First-principles data

B1 magnesia, N on the O site, charge +2, spin 1/2, about C2v symmetry, nucleus: Mg with 5 O at 2.01 to 2.11 Å and 1 N at 2.33 Å, 2.33 Å from the atom with the most spin, mean of 2 alike; PBEsol on HSE06 geometries (remark: this charge is never the stable one); C_Q(²⁵Mg) 4.36 MHz; spin density integrated over the atom's Voronoi cell 0.021 electrons
silicon-I, substitutional Mg impurity, charge +1, spin 3/2, about Td symmetry, nucleus: Mg with 4 Si at 2.59 to 2.62 Å, part of the defect and with the most spin; PBEsol on HSE06 geometries (remark: a mean over unlike nuclei or directions); C_Q(²⁵Mg) 0.00 MHz; spin density integrated over the atom's Voronoi cell 0.243 electrons
bixbyite In2O3 (Ia-3), Mg on In's site, charge 0, spin 1/2, on the In site with 6 O at a mean 2.19 Å, about C2 symmetry, nucleus: Mg with 6 O at 2.09 to 2.17 Å, part of the defect, 2.09 Å from the atom with the most spin; HSE (remark: a lower, rearranged state exists; the sign means little, as η is near 1); C_Q(²⁵Mg) 4.04 MHz; asymmetry parameter of the electric-field-gradient (EFG) tensor 0.94
beta-Ga2O3 (C2/m), Mg on Ga's site, charge 0, spin 1/2, on the Ga site with 6 O at a mean 2.00 Å, about C1 symmetry, nucleus: Mg with 6 O at 1.98 to 2.15 Å, part of the defect, 2.15 Å from the atom with the most spin; PBEsol on HSE06 geometries; C_Q(²⁵Mg) 4.94 MHz; spin density integrated over the atom's Voronoi cell -0.003 electrons
InGaZnO4 (P2/m), Mg on Zn's site next to a vacancy of Zn, Ga and Zn ordered in rows, charge -1, spin 1/2, about C1 symmetry, nucleus: Mg with 5 O at 1.98 to 2.09 Å, part of the defect, 4.02 Å from the atom with the most spin; DD-PBE0 on HSE06 geometries (remark: this charge is never the stable one); C_Q(²⁵Mg) -4.41 MHz; spin density integrated over the atom's Voronoi cell 0.000 electrons
α-aluminum oxide, vacancy–Mg complex (Va_O–Mg_Al), charge 0, spin 1/2, about C1 symmetry, nucleus: Mg with 5 O at 1.94 to 2.08 Å, part of the defect, 3.28 Å from the atom with the most spin; DD-PBE0 on HSE06 geometries; C_Q(²⁵Mg) 13.1 MHz; spin density integrated over the atom's Voronoi cell 0.177 electrons
4H-silicon carbide, Mg on the Si site, 4H polytype, charge -1, spin 1/2, on the quasi-cubic site of Si, about Cs symmetry, nucleus: Mg with 4 C at 2.06 to 2.18 Å, part of the defect, 2.18 Å from the atom with the most spin; r²SCAN on HSE06 geometries; C_Q(²⁵Mg) 14.4 MHz; spin density integrated over the atom's Voronoi cell 0.047 electrons
alpha-quartz silicon dioxide (#154), Mg–C complex (Mg_Si–C_O), charge 0, spin 1, about C1 symmetry, nucleus: Mg with 4 O at 1.84 to 2.21 Å, part of the defect, 2.84 Å from the atom with the most spin; r²SCAN on HSE06 geometries (remark: the ground state is unsure); C_Q(²⁵Mg) -22.2 MHz; spin density integrated over the atom's Voronoi cell 0.008 electrons